Computed values

Cu₄IrNiAl₆ (P4mm), with the lattice vectors of Ru₄IrNiAl₆; HSE06; DOS near E$_F$ (about ±0.4 eV) 0.219 states/eV per atom
AgCa$_2$CuF$_2$S$_2$ (P$\bar{4}$m2), constrained to the Sr$_2$AgCuS$_2$F$_2$ lattice; GW (G0W0 from PBE); computed band gap E$_g$ 1.73 eV